{"formula": "In2PdNi intermetallic", "sg": "P4/mmm, tetragonal", "case": "shear strain of +6.75% between the [001] and [100] directions", "xc": "HSE06", "density of states within about 0.2 eV of the Fermi energy [states/eV per atom]": 0.313, "mean Fermi speed [10⁵ m/s]": 9.698, "energy relative to the unstrained structure [meV/atom]": 14.05, "shear stress [GPa]": 4.229}
{"formula": "Ta4CN3", "sg": "Pm, monoclinic", "xc": "LDA", "density of states within about 0.2 eV of the Fermi energy [states/eV per atom]": 0.416}
{"formula": "NaCaLaBr6", "sg": "P3", "case": "-2.25% biaxial strain in the (11-20) plane", "xc": "HSE06", "computed minimum direct band gap [eV]": 4.896}
{"formula": "gamma′-Pt3Al", "case": "uniaxial strain ∥ [111]: -0.75%", "xc": "r2SCAN", "cell volume per atom [Å³/atom]": 14.7}